Ba$_2$AuP in R3m, No. 160 by MACE-MPA-0 (machine-learned potential) -> formation energy -0.86 eV per atom
Pb$_2$LaNbO$_6$ in I4/m, No. 87, in the unit cell of Ba$_2$LaNbO$_6$ by HSE06 hybrid DFT -> mean distance to the nearest neighbour 2.176 Å, mean distance from the Pb site to its 8 nearest neighbours 2.859 Å